[r²SCAN ΔSCF on r²SCAN+rVV10 geometries] surface-hydroxylated m-HfO2(-111) (2.3 OH_t and 2.3 OH_br per nm²), surface Hf atom (bonded to 6 O, and to F of the adsorbate; 1.5 Å below the adsorbate-free surface's top heavy atom) beside reacted SiMe3F (split into C3H9Si (on O) and F (on Hf)), coverage 0.76 per nm² (remark: its lab check passed, but had no case like this; its calibration, in a metal, may not carry over; other products may be lower; less sure for a transition metal in a compound): EB(Hf 4f7/2) (adsorbate-free surface E_vac = 0, calibrated to one experimental line) = 21.45 eV